Calculated properties

| compound | symmetry | method | cell volume per atom [A^3/atom] |
|---|---|---|---|
| WFe5Al2 | R-3m | revTPSS | 12 |
| PtHfTiO6 | P312 | r2SCAN+U | 11 |
| Ba4SrFeSb2O12 | Fmm2 | r2SCAN+U | 15 |
| LuI3 | R-3c | DFT (r2SCAN) | 40 |